When RbMgBiBr6 (P312) (on the lattice of CsMgBiBr6) is calculated with PET-OMat-S (machine-learned potential), the lowest zone-center optical phonon frequency (negative if imaginary) is 31.94 1/cm.
We ran HSE06 hybrid DFT on Cu2CdGeS2Se2 (Fmm2) and found that its lowest zone-center optical phonon frequency (negative if imaginary) is 54.62 1/cm.
When SiAsS (No. 2) (+1.2% [100] uniaxial strain) is calculated with rev-vdW-DF2 (remark: doubtful: it relaxed to a cell whose proportions differ from the given one's by over 8%), the lowest zone-center optical phonon frequency (negative if imaginary) is 106.8 1/cm.
We ran r2SCAN meta-GGA on YSc2InN4 (yttrium scandium indium nitride) (No. 65) ((001) in-plane biaxial strain of +0.5%) and found that its lowest zone-center optical phonon frequency (negative if imaginary) is 121.8 1/cm.
When TiRh2Pd (P4/mmm) is calculated with DFT (PBEsol), the lowest zone-center optical phonon frequency (negative if imaginary) is 152.1 1/cm, the ab-plane electron-phonon resistivity at 300 K is 12.41 μΩ cm, the 300 K lattice-scattering resistivity along c is 13.31 μΩ cm, the EPC constant λ is 0.312 and the mean free path l_e of conduction electrons at 300 K is 7.282 nm.
We ran DFT-LDA on ordered AlP0.25As0.25Sb0.5 (No. 115) and found that its lowest zone-center optical phonon frequency (negative if imaginary) is 61.87 1/cm.
When BaSrAuGe (barium strontium gold germanide) (No. 160) is calculated with PET-MAD-S 1.6 (machine-learned potential), the lowest zone-center optical phonon frequency (negative if imaginary) is 60.78 1/cm.
When CaN2Cl2 (C2/m) is calculated with HSE06+D3, the lowest zone-center optical phonon frequency (negative if imaginary) is 30.31 1/cm.
When intermetallic HfCu2 (No. 191) (biaxially strained by +2.25% in the (0001) plane, cell otherwise fixed) is calculated with HSEsol, the lowest zone-center optical phonon frequency (negative if imaginary) is 111.6 1/cm.
We ran vdW-DF-cx on intermetallic AlAu3 (No. 221) and found that its lowest zone-center optical phonon frequency (negative if imaginary) is 47.38 1/cm.
We ran DFT (PBEsol) on SrBe2P2 (strontium beryllium phosphide) (No. 164) and found that its lowest zone-center optical phonon frequency (negative if imaginary) is 121.7 1/cm.
We ran MACE-MPA-0 (machine-learned potential) on ZnPb5Se6 (zinc lead selenide) (No. 12) and found that its lowest zone-center optical phonon frequency (negative if imaginary) is -81.92 1/cm.
We ran DFT (PBEsol) on CuTe2S (Cm) and found that its lowest zone-center optical phonon frequency (negative if imaginary) is 55.55 1/cm.
When ordered Mg0.5Cd0.5O (No. 160) is calculated with r2SCAN meta-GGA, the lowest zone-center optical phonon frequency (negative if imaginary) is 88.01 1/cm.
We ran HSE06 hybrid DFT on ordered Cd0.75Zn0.25Se0.75Te0.25 (No. 6) ((010) in-plane biaxial strain of -1.6%) and found that its lowest zone-center optical phonon frequency (negative if imaginary) is 36.01 1/cm.
We ran r2SCAN meta-GGA on intermetallic AuSn2 (No. 58) ((010) in-plane biaxial strain of +1.5%) and found that its lowest zone-center optical phonon frequency (negative if imaginary) is 47.41 1/cm.